With DFT (r2SCAN), we obtain for the 155Gd Mössbauer parameters of Cs2KGdF6 (I4/m) a Gd Mössbauer isomer shift with respect to a source in SmPd3 of 0.54 mm/s, a quadrupole coupling eQV_zz at the Gd site of 0.27 mm/s, a principal EFG component Vzz at the Gd site of 0.61 ×10²¹ V/m² and an EFG asymmetry parameter η at the Gd site of 0.00.
Calculations on the 155Gd Mössbauer parameters of GdPd2O4 (I4_1/a) with DFT (r2SCAN) yield a Gd Mössbauer isomer shift with respect to a source in SmPd3 of 0.52 mm/s, a quadrupole coupling eQV_zz at the Gd site of 2.06 mm/s, a principal EFG component Vzz at the Gd site of 4.69 ×10²¹ V/m² and an EFG asymmetry parameter η at the Gd site of 0.00.
With DFT (r2SCAN), we obtain for the 155Gd Mössbauer parameters of Sr2GdRuO6 (C2/m) a Gd Mössbauer isomer shift with respect to a source in SmPd3 of 0.43 mm/s, a quadrupole coupling eQV_zz at the Gd site of -2.50 mm/s, a principal EFG component Vzz at the Gd site of -5.68 ×10²¹ V/m² and an EFG asymmetry parameter η at the Gd site of 0.35.
Calculations on the 155Gd Mössbauer parameters of TlGdAgTe3 (Cmcm) with r2SCAN+rVV10 yield a Gd Mössbauer isomer shift with respect to a source in SmPd3 of 0.53 mm/s, a quadrupole coupling eQV_zz at the Gd site of 2.46 mm/s, a principal EFG component Vzz at the Gd site of 5.59 ×10²¹ V/m² and an EFG asymmetry parameter η at the Gd site of 0.58.
Calculations on the 155Gd Mössbauer parameters of GdYbCd2 (Fm-3m) with DFT (r2SCAN) yield a Gd Mössbauer isomer shift with respect to a source in SmPd3 of 0.30 mm/s, a quadrupole coupling eQV_zz at the Gd site of 0.37 mm/s, a principal EFG component Vzz at the Gd site of 0.84 ×10²¹ V/m² and an EFG asymmetry parameter η at the Gd site of 0.00.
Calculations on the 155Gd Mössbauer parameters of pyrochlore Gd2Mn2O7 with DFT (r2SCAN) yield a Gd Mössbauer isomer shift with respect to a source in SmPd3 of 0.52 mm/s, a quadrupole coupling eQV_zz at the Gd site of -11.85 mm/s, a principal EFG component Vzz at the Gd site of -26.9 ×10²¹ V/m² and an EFG asymmetry parameter η at the Gd site of 0.00.
Calculations on the 155Gd Mössbauer parameters of CsGdMo2O8 (P2/c) with DFT (r2SCAN) yield a Gd Mössbauer isomer shift with respect to a source in SmPd3 of 0.57 mm/s, a quadrupole coupling eQV_zz at the Gd site of -5.65 mm/s, a principal EFG component Vzz at the Gd site of -12.8 ×10²¹ V/m² and an EFG asymmetry parameter η at the Gd site of 0.06.
Calculations on the 155Gd Mössbauer parameters of GdNpRu2 (P4/mmm) with DFT (r2SCAN) yield a Gd Mössbauer isomer shift with respect to a source in SmPd3 of 0.05 mm/s, a quadrupole coupling eQV_zz at the Gd site of -1.67 mm/s, a principal EFG component Vzz at the Gd site of -3.80 ×10²¹ V/m² and an EFG asymmetry parameter η at the Gd site of 0.00.
With DFT (r2SCAN), we obtain for the 155Gd Mössbauer spectrum of GdYAg2O4 (P-3m1) a Gd Mössbauer isomer shift with respect to a source in SmPd3 of 0.51 mm/s, a quadrupole coupling eQV_zz at the Gd site of 9.95 mm/s, a principal EFG component Vzz at the Gd site of 22.6 ×10²¹ V/m² and an EFG asymmetry parameter η at the Gd site of 0.00.
Calculations on the 155Gd Mössbauer spectrum of GdNpCl6 (C2) with r2SCAN+rVV10 yield a Gd Mössbauer isomer shift with respect to a source in SmPd3 of 0.54 mm/s, a quadrupole coupling eQV_zz at the Gd site of 1.96 mm/s, a principal EFG component Vzz at the Gd site of 4.44 ×10²¹ V/m² and an EFG asymmetry parameter η at the Gd site of 0.42.
With r2SCAN+rVV10, we obtain for the 155Gd Mössbauer parameters of RbGdMnSe3 (Cmcm) a Gd Mössbauer isomer shift with respect to a source in SmPd3 of 0.52 mm/s, a quadrupole coupling eQV_zz at the Gd site of 3.12 mm/s, a principal EFG component Vzz at the Gd site of 7.08 ×10²¹ V/m² and an EFG asymmetry parameter η at the Gd site of 0.42.
With DFT (r2SCAN), we obtain for the 155Gd Mössbauer parameters of La3GdO4Br4 (P4mm) a Gd Mössbauer isomer shift with respect to a source in SmPd3 of 0.58 mm/s, a quadrupole coupling eQV_zz at the Gd site of 8.60 mm/s, a principal EFG component Vzz at the Gd site of 19.5 ×10²¹ V/m² and an EFG asymmetry parameter η at the Gd site of 0.00.
Calculations on the 155Gd Mössbauer spectrum of Ba2Gd(BO3)2Cl (P21/m) with DFT (r2SCAN) yield a Gd Mössbauer isomer shift with respect to a source in SmPd3 of 0.53 mm/s, a quadrupole coupling eQV_zz at the Gd site of -1.26 mm/s, a principal EFG component Vzz at the Gd site of -2.86 ×10²¹ V/m² and an EFG asymmetry parameter η at the Gd site of 0.01.
Calculations on the 155Gd Mössbauer parameters of CsCl-type GdAg (Pm-3m) with DFT (r2SCAN) yield a Gd Mössbauer isomer shift with respect to a source in SmPd3 of 0.18 mm/s, a quadrupole coupling eQV_zz at the Gd site of -1.20 mm/s, a principal EFG component Vzz at the Gd site of -2.72 ×10²¹ V/m² and an EFG asymmetry parameter η at the Gd site of 0.00.
Calculations on the 155Gd Mössbauer parameters of Sr2Pb2GdCu3O8 (P4/mmm) with DFT (r2SCAN) yield a Gd Mössbauer isomer shift with respect to a source in SmPd3 of 0.55 mm/s, a quadrupole coupling eQV_zz at the Gd site of -3.17 mm/s, a principal EFG component Vzz at the Gd site of -7.21 ×10²¹ V/m² and an EFG asymmetry parameter η at the Gd site of 0.00.
Calculations on the 155Gd Mössbauer spectrum of GdPdTl (P-62m) with DFT (r2SCAN) yield a Gd Mössbauer isomer shift with respect to a source in SmPd3 of 0.37 mm/s, a quadrupole coupling eQV_zz at the Gd site of 1.33 mm/s, a principal EFG component Vzz at the Gd site of 3.02 ×10²¹ V/m² and an EFG asymmetry parameter η at the Gd site of 0.72.
Calculations on the 155Gd Mössbauer spectrum of Rb2GdGaSi4O12 (C2/c) with DFT (r2SCAN) yield a Gd Mössbauer isomer shift with respect to a source in SmPd3 of 0.55 mm/s, a quadrupole coupling eQV_zz at the Gd site of 10.21 mm/s, a principal EFG component Vzz at the Gd site of 23.2 ×10²¹ V/m² and an EFG asymmetry parameter η at the Gd site of 0.41.
Calculations on the 155Gd Mössbauer spectrum of EuGdAgTe3 (P21/m) with r2SCAN+rVV10 yield a Gd Mössbauer isomer shift with respect to a source in SmPd3 of 0.55 mm/s, a quadrupole coupling eQV_zz at the Gd site of -1.39 mm/s, a principal EFG component Vzz at the Gd site of -3.17 ×10²¹ V/m² and an EFG asymmetry parameter η at the Gd site of 0.47.
With DFT (r2SCAN), we obtain for the 155Gd Mössbauer spectrum of GdPb3 (Pm-3m) a Gd Mössbauer isomer shift with respect to a source in SmPd3 of 0.62 mm/s.
With DFT (r2SCAN), we obtain for the 155Gd Mössbauer parameters of Gd3Ni6Ga2 (Im-3m) a Gd Mössbauer isomer shift with respect to a source in SmPd3 of 0.14 mm/s, a quadrupole coupling eQV_zz at the Gd site of 6.46 mm/s, a principal EFG component Vzz at the Gd site of 14.7 ×10²¹ V/m² and an EFG asymmetry parameter η at the Gd site of 0.00.
Calculations on the 155Gd Mössbauer parameters of GdCuSnSe3 (Cmcm) with DFT (r2SCAN) yield a Gd Mössbauer isomer shift with respect to a source in SmPd3 of 0.56 mm/s, a quadrupole coupling eQV_zz at the Gd site of -1.07 mm/s, a principal EFG component Vzz at the Gd site of -2.44 ×10²¹ V/m² and an EFG asymmetry parameter η at the Gd site of 0.75.
Calculations on the 155Gd Mössbauer parameters of Gd2Cu2In (P4/mbm) with DFT (r2SCAN) yield a Gd Mössbauer isomer shift with respect to a source in SmPd3 of 0.30 mm/s, a quadrupole coupling eQV_zz at the Gd site of 2.49 mm/s, a principal EFG component Vzz at the Gd site of 5.67 ×10²¹ V/m² and an EFG asymmetry parameter η at the Gd site of 0.75.
With DFT (r2SCAN), we obtain for the 155Gd Mössbauer parameters of GdRu4B4 (I4_1/acd) a Gd Mössbauer isomer shift with respect to a source in SmPd3 of 0.47 mm/s, a quadrupole coupling eQV_zz at the Gd site of -2.58 mm/s, a principal EFG component Vzz at the Gd site of -5.87 ×10²¹ V/m² and an EFG asymmetry parameter η at the Gd site of 0.29.
Calculations on the 155Gd Mössbauer spectrum of GdTi2O5 (Pbam) with DFT (r2SCAN) yield a Gd Mössbauer isomer shift with respect to a source in SmPd3 of 0.62 mm/s, a quadrupole coupling eQV_zz at the Gd site of 6.03 mm/s, a principal EFG component Vzz at the Gd site of 13.7 ×10²¹ V/m² and an EFG asymmetry parameter η at the Gd site of 0.97.
Calculations on the 155Gd Mössbauer parameters of Li4GdBiO6 (C2) with DFT (r2SCAN) yield a Gd Mössbauer isomer shift with respect to a source in SmPd3 of 0.43 mm/s, a quadrupole coupling eQV_zz at the Gd site of 5.26 mm/s, a principal EFG component Vzz at the Gd site of 11.9 ×10²¹ V/m² and an EFG asymmetry parameter η at the Gd site of 0.26.
Calculations on the 155Gd Mössbauer spectrum of Gd3BiSn4O14 (R-3m) with DFT (r2SCAN) yield a Gd Mössbauer isomer shift with respect to a source in SmPd3 of 0.57 mm/s, a quadrupole coupling eQV_zz at the Gd site of -8.65 mm/s, a principal EFG component Vzz at the Gd site of -19.6 ×10²¹ V/m² and an EFG asymmetry parameter η at the Gd site of 0.09.
Calculations on the 155Gd Mössbauer parameters of GdInBr6 (C2) with r2SCAN+rVV10 yield a Gd Mössbauer isomer shift with respect to a source in SmPd3 of 0.51 mm/s, a quadrupole coupling eQV_zz at the Gd site of 1.28 mm/s, a principal EFG component Vzz at the Gd site of 2.90 ×10²¹ V/m² and an EFG asymmetry parameter η at the Gd site of 0.32.
Calculations on the 155Gd Mössbauer parameters of GdCl3 (Cmcm) with r2SCAN+rVV10 yield a Gd Mössbauer isomer shift with respect to a source in SmPd3 of 0.61 mm/s, a quadrupole coupling eQV_zz at the Gd site of -4.12 mm/s, a principal EFG component Vzz at the Gd site of -9.37 ×10²¹ V/m² and an EFG asymmetry parameter η at the Gd site of 0.21.
Calculations on the 155Gd Mössbauer parameters of Gd2HgPb3 (Cmmm) with DFT (r2SCAN) yield a Gd Mössbauer isomer shift with respect to a source in SmPd3 of 0.59 mm/s, a quadrupole coupling eQV_zz at the Gd site of -1.04 mm/s, a principal EFG component Vzz at the Gd site of -2.37 ×10²¹ V/m² and an EFG asymmetry parameter η at the Gd site of 0.78.
Calculations on the 155Gd Mössbauer parameters of Gd2CI2 (P-3m1) with r2SCAN+rVV10 yield a Gd Mössbauer isomer shift with respect to a source in SmPd3 of 0.44 mm/s, a quadrupole coupling eQV_zz at the Gd site of 0.74 mm/s, a principal EFG component Vzz at the Gd site of 1.67 ×10²¹ V/m² and an EFG asymmetry parameter η at the Gd site of 0.21.
With DFT (r2SCAN), we obtain for the 155Gd Mössbauer parameters of Gd3GaN (Pm-3m) a Gd Mössbauer isomer shift with respect to a source in SmPd3 of 0.37 mm/s, a quadrupole coupling eQV_zz at the Gd site of -15.06 mm/s, a principal EFG component Vzz at the Gd site of -34.2 ×10²¹ V/m² and an EFG asymmetry parameter η at the Gd site of 0.00.
With r2SCAN+rVV10, we obtain for the 155Gd Mössbauer parameters of GdCI (C2/m) a Gd Mössbauer isomer shift with respect to a source in SmPd3 of 0.59 mm/s, a quadrupole coupling eQV_zz at the Gd site of -5.33 mm/s, a principal EFG component Vzz at the Gd site of -12.1 ×10²¹ V/m² and an EFG asymmetry parameter η at the Gd site of 0.34.